Computed values

crystal & symmetry & case & functional & remark & result \\
\hline
AlW$_3$ & R$\bar{3}$m & - & BLYP & - & mean density of states in a window of roughly ±0.2 eV centred on E$_F$ 0.682 states/eV per atom; mean Fermi velocity ⟨v$_F$⟩ 4.627 10⁵ m/s \\
calcium zirconate & I4/mcm & - & r²SCAN & doubtful: it includes the strain energy of another functional's geometry & energy per atom referenced to the Pm$\bar{3}$m structure -121.1 meV/atom \\
ZnCdSe$_2$ & P3m1 & ε$_{biax}$ = +3.6% in the (0001) plane & GGA-PBE & - & CBM effective mass 0.07 m_0 \\
Hf$_7$ZrC$_8$ & C2/m & pressurized to 2.5 GPa & optB86b-vdW & - & mean density of states in a window of roughly ±0.4 eV centred on E$_F$ 0.143 states/eV per atom \\